Calculated properties

Pb(AsF6)F [P-1] by r²SCAN+rVV10 => mean Bader atomic volume of lead 20.7 Å³, mean Bader atomic volume of arsenic 5.0 Å³, mean Bader atomic volume of fluorine 12.6 Å³
Rb2NaAlSb2 [Ibam] by r²SCAN+rVV10 => mean Bader atomic volume of rubidium 32.3 Å³, mean Bader atomic volume of sodium 10.5 Å³, mean Bader atomic volume of aluminum 11.5 Å³, mean Bader atomic volume of antimony 58.6 Å³
La6Ir2PtAu3 [C2/m] by r2SCAN => mean Bader atomic volume of lanthanum 22.6 Å³, mean Bader atomic volume of iridium 32.4 Å³, mean Bader atomic volume of platinum 32.9 Å³, mean Bader atomic volume of gold 34.9 Å³
Sc2MgPt2 [Immm] by r2SCAN => mean Bader atomic volume of scandium 11.6 Å³, mean Bader atomic volume of magnesium 6.4 Å³, mean Bader atomic volume of platinum 32.3 Å³
CdInAsS [R3m] by r²SCAN+rVV10 => mean Bader atomic volume of cadmium 22.0 Å³, mean Bader atomic volume of indium 22.0 Å³, mean Bader atomic volume of arsenic 32.4 Å³, mean Bader atomic volume of sulfur 30.3 Å³
MnRhSe2 [Pmm2] by r²SCAN+rVV10 => mean Bader atomic volume of manganese 11.7 Å³, mean Bader atomic volume of rhodium 18.7 Å³, mean Bader atomic volume of selenium 25.9 Å³
SrLaGaGe [Amm2] by r2SCAN => mean Bader atomic volume of strontium 21.0 Å³, mean Bader atomic volume of lanthanum 27.6 Å³, mean Bader atomic volume of gallium 31.9 Å³, mean Bader atomic volume of germanium 33.3 Å³
Ac4IrBr5 [Immm] by r²SCAN+rVV10 => mean Bader atomic volume of actinium 28.8 Å³, mean Bader atomic volume of iridium 38.5 Å³, mean Bader atomic volume of bromine 38.3 Å³
Mo2IrB2 [Immm] by r2SCAN => mean Bader atomic volume of molybdenum 12.5 Å³, mean Bader atomic volume of iridium 16.1 Å³, mean Bader atomic volume of boron 7.6 Å³
Sr3RhC4 [C2/m] by r2SCAN => mean Bader atomic volume of strontium 18.9 Å³, mean Bader atomic volume of rhodium 25.1 Å³, mean Bader atomic volume of carbon 17.0 Å³
Li2Cu2UTe4 [C2/m] by r²SCAN+rVV10 => mean Bader atomic volume of lithium 4.3 Å³, mean Bader atomic volume of copper 15.3 Å³, mean Bader atomic volume of uranium 22.0 Å³, mean Bader atomic volume of tellurium 41.7 Å³
osmium(VI) fluoride [Pnma] by r²SCAN+rVV10 => mean Bader atomic volume of osmium 9.4 Å³, mean Bader atomic volume of fluorine 13.8 Å³